Calculated properties

A (101) slab of CaCl2 (space group P42/mnm) (Cl termination above Ca, from the bulk band edges) was studied in r2SCAN+rVV10, where its EA equals 1.9 eV.

Within hybrid DFT (HSE06), a (101) slab of Ba(NO3)Cl (space group Pnma) (Cl termination above Ba, from the bulk band edges) is found to have an EA of 3.4 eV.

A (10-2) slab of CsLa(SO4)2 (space group P21/c) (O termination above O, O and SO, from the bulk band edges) was studied in DFT (r2SCAN), where its EA equals 2.5 eV.

Within r2SCAN+rVV10, a (11-20) slab of Rb4CaBr6 (space group R-3c) (2 Rb termination above 2 Br, from the bulk band edges) is found to have an EA of 1.2 eV.